Computed values

Task: estimate the LDA result for Fe substituting for Pt in Pt2CuAl2 in P4/mbm (1 in 12) (remark: doubtful: it includes the strain energy of another functional's geometry).
Answer: energy of substitution 1.57 eV

Q: What does r²SCAN give for a Sn substitutional on Ge (site 2 of 3) in SrBaGe3 in C2/c (1 in 18)?
A: The energy of substitution is 0.03 eV.